With rev-vdW-DF2, we obtain for the surface reaction Mo(C6H6)(CO)_ads → Mo(C6H6)_ads + CO_ads on Mo(110) with an O precoverage of 8.0 × 10¹⁴ atoms/cm² (1.12 nm² cell) (remark: this method missed its lab check on clean surfaces' barriers; the barrier may be too high, as the path starts above the reactants' lowest state; the layer rearranges into a higher form than its reference, and a lower one may exist) a reverse activation barrier from the separately adsorbed products of 0.55 eV.